Simulation summary

InAl3P2As2 [Pmm2], -1.6% uniaxial strain along [100] by HSE06@PBE -> calculated band gap 1.64 eV
Li2CuBi [Fm-3m] by PBE -> density of states within about 0.2 eV of the Fermi level 0.353 states/eV per atom, mean Fermi velocity 6.979 10⁵ m/s
Zr2WSiO8 [R3m], uniaxially strained by +2.25% along [0001], zero transverse strain by r2SCAN (remark: doubtful: the average over energy may be far from the value at the Fermi level itself, and can even change the other way) -> density of states within about 0.4 eV of the Fermi level 0.339 states/eV per atom
ordered Ge1.5Si1.5N4 [P-6], uniaxial strain ∥ [0001]: +3% by PBE0@PBE -> calculated smallest direct gap 5.323 eV
NbTi3O8 [C2/m], -2.4% biaxial strain in the (001) plane by PBE -> lattice constant a 9.187 Å, lattice constant b 5.841 Å, lattice constant c 4.840 Å, density 4.661 g/cm³, mean distance to the nearest neighbour 1.967 Å, shortest distance from Nb to its first shell of neighbours 1.988 Å
Ta3VO10 [Pm] by PET-OMat-S (machine-learned potential) -> volume 13.7 Å³/atom
ordered MnIrSn0.5Si0.5 [Pmn2_1], +2% equibiaxial strain in (001) by PET-OMat-S (machine-learned potential) -> volume 15.8 Å³/atom
BaHgO2 [R-3m], uniaxial strain ∥ [1-100]: +1.6% by LDA (remark: doubtful) -> hole mass (harmonic mean over directions) 1.166 m_e
Mg6ZnS7 [R-3m], -1.5% equibiaxial strain in (0001) by PET-OMat-S+D3(BJ) (machine-learned potential) -> volume 16.6 Å³/atom
ordered Mg0.5Hg0.5S [P-4m2], -2.4% equibiaxial strain in (001) by PBEsol -> lattice constant a 4.014 Å, lattice constant c 5.863 Å, density 5.079 g/cm³, mean distance to the nearest neighbour 2.461 Å, shortest distance from Mg to its first shell of neighbours 2.437 Å, longest distance from Mg to its first shell of neighbours 2.437 Å
rutile TiO2, -1% equibiaxial strain in (001) by LDA -> calculated band gap 1.77 eV; vs experiment: unstrained TiO2 (rutile, P42/mnm): band gap 3.05 eV (298 K)
Ga2AlN3 [P3m1], -0.8% equibiaxial strain in (10-10) by PBEsol -> volume 10.9 Å³/atom